Computed values

Calculations on He migration by the interstitial mechanism in diamond cubic Si in Fd-3m (path: the lowest for long-range travel, charge 0) with r2SCAN (remark: this method missed its lab check) yield an activation volume for migration (positive when the barrier increases with pressure) of 1.9 Å³, a slope of migration energy vs. tensile biaxial strain in the (001) plane of -15 meV/%, a minimum strain derivative of the migration barrier over orientations, uniaxial stress along [110] (tensile strain positive) of -29 meV/% and a largest (most positive) strain coefficient of the migration energy among orientations, under uniaxial tension along [110] of 16 meV/%.
With RPBE//rev-vdW-DF2, we obtain for the reaction Mo((CH3)3CN)2(N(CH3)2)2* → Mo((CH3)3CN)2(CH3NCH2)(N(CH3)2)* + H* on Mo(111) (remark: this method puts whole depositions too far uphill) a ΔE_rxn (species adsorbed separately) of -0.71 eV.
Calculations on the gas-phase dissociative ionization e⁻ + PhCOOH → C7H5O2 (SMILES [O]C(=O)c1ccccc1) + H⁺ + 2 e⁻ (parent molecule: benzoic acid) with ωB97M-V//ωB97X-D3(BJ) yield a 0 K thermochemical threshold energy of 18.14 eV.
With PBE0-D3(BJ), we obtain for the gas-phase reaction HfF4(PMe3) → HfF4 + PMe3 (remark: not checked against measurements) a bond dissociation enthalpy (BDE) at 298 K of 89.0 kJ/mol and an entropy of reaction, ΔS_rxn (T = 298 K, P = 1 bar) of 143 J/(mol K).